DFT results

K3GdF6 (space group P21/c); DFT-PBE (remark: the highest polar mode's); TO(Γ) frequency 356 cm-1
cubic strontium difluoride (space group No. 225); r2SCAN+rVV10; TO(Γ) frequency 229 cm-1; vs lab value: zone-centre TO phonon = 217 cm⁻¹ (fluorite, F1u mode, infrared)
wakefieldite (yttrium vanadate); PBE0 (remark: the highest polar mode's); TO(Γ) frequency 829 cm-1
KTaO3 (space group Pm-3m); HSEsol (remark: the highest polar mode's); TO(Γ) frequency 190 cm-1
xenotime holmium orthophosphate; r2SCAN+D3 (remark: the highest polar mode's); TO(Γ) frequency 1068 cm-1
rhombohedral chromium(III) bromide; PBE+D3 (remark: D3 may have made this false; the highest polar mode's); TO(Γ) frequency 295 cm-1
chalcostibite copper antimony disulphide; BLYP (remark: the highest polar mode's); TO(Γ) frequency 306 cm-1
sellaite (magnesium difluoride); r2SCANh (remark: the highest polar mode's); TO(Γ) frequency 465 cm-1